Computed values

Within HSE, interstitial Ru in monoclinic HfO2 in P21/c (charge +3, spin 1/2, about Ci symmetry, nucleus: Hf with 7 O at 2.03 to 2.22 Å, 3.83 Å from the atom with the most spin, mean of 2 alike) is found to have a N↑ − N↓ in the atom's Voronoi cell of 0.003 electrons and a d contribution to the site's PAW-sphere spin magnetisation of 0.003 electrons.

A vanadium interstitial in Si-I (charge 0, spin 5/2, about Td symmetry, nucleus: Si with 4 Si at 2.35 to 2.36 Å, 4.51 Å from the atom with the most spin, mean of 12 alike) was studied in DD-PBE0 on HSE06 geometries (remark: the ground state is unsure), where its N↑ − N↓ in the atom's Voronoi cell equals 0.013 electrons.

Within r2SCAN on HSE06 geometries, a chromium dopant on a silicon site in 4H-SiC in No. 186 (4H polytype, charge -1, spin 3/2, on the quasi-cubic site of Si, about Cs symmetry, nucleus: Si with 4 C at 1.86 to 1.91 Å, 3.13 Å from the atom with the most spin) is found to have a N↑ − N↓ in the atom's Voronoi cell of 0.025 electrons.